At the r2SCAN level, thortveitite-type scandium pyrogermanate (No. 12) (+1.5% biaxial strain in the (100) plane) shows a lowest zone-center optical phonon frequency (negative if imaginary) of -25.76 cm⁻¹, an average electronic part of the relative permittivity of 3.576 and a directionally averaged long-wavelength refractive index of 1.891. Experimentally, unstrained Sc2Ge2O7 (C2/m) has a refractive index of 1.847.